Calculated properties

Task: estimate the optB86b-vdW result for a neutral tin vacancy (V_Sn) in cubic MgPtSn [F-43m, No. 216] (relative to the pure elements, supercell of 24 atoms) (remark: doubtful: it includes the strain energy of another functional's geometry).
Answer: formation energy E_f 2.7 eV

Q: What does AM05 give for a neutral scandium antisite on the indium site (Sc_In) in monoclinic In2N6Sc3Y [P2/m, No. 10] (relative to the pure elements, supercell of 24 atoms) (remark: doubtful: it includes the strain energy of another functional's geometry)?
A: The formation energy E_f is -4.6 eV.